Computed values

When La2Pt4AuAs3 (P-4m2) is calculated with DFT-r2SCAN, the density is 12.2 g cm⁻³. We ran DFT-r2SCAN on Ba2AgIn7 (P-4m2) and found that its density is 6.71 g cm⁻³. When In3Se (Imm2) is calculated with r2SCAN+rVV10, the density is 6.60 g cm⁻³. We ran DFT-r2SCAN on La2PdAu3 (Pmm2) (remark: elastically unstable) and found that its density is 11.2 g cm⁻³. We ran DFT-r2SCAN on Ba2ScNbS6 (R-3m) and found that its density is 4.09 g cm⁻³. We ran DFT-r2SCAN on La2Pt4In3Sn (P-4m2) and found that its density is 11 g cm⁻³. We ran DFT-r2SCAN on CaCuF6 (C2/m) (remark: elastically unstable) and found that its density is 3.79 g cm⁻³. When TiCo4In (F-43m) is calculated with DFT-r2SCAN, the density is 8.36 g cm⁻³.